{"formula": "TiV4W", "sg": "F-43m", "xc": "r2SCAN meta-GGA", "density [g/cm³]": 8.44, "energy above competing phases [meV/atom]": 15, "cohesive energy [eV/atom]": 5.24, "states at Fermi level [per eV per atom]": 1.68}
{"formula": "MoMnN2 (012)", "sg": "#57", "xc": "r2SCAN meta-GGA", "surface energy [J/m²]": 2.2}
{"formula": "NiLaN3", "sg": "#12", "xc": "r2SCAN meta-GGA", "density [g/cm³]": 4.98, "cohesive energy [eV/atom]": 5.17}
{"formula": "Zr8O2N3", "sg": "#166", "xc": "r2SCAN meta-GGA", "shear modulus [GPa]": 59, "Young's modulus [GPa]": 161}